Calculated properties

When Al(acac) adsorbed on Ru(10-11) (acac: acetylacetonate) is calculated with rev-vdW-DF2, the shortest bond from adsorbate Al to surface Ru is 2.42 Å, the shortest bond from adsorbate C to surface Ru is 2.12 Å, the shortest bond from adsorbate O to surface Ru is 2.25 Å, the longest C-C bond length within the adsorbate is 1.51 Å, the Al-O bond length within the adsorbate is 1.80 Å and the longest C-O bond length within the adsorbate is 1.41 Å.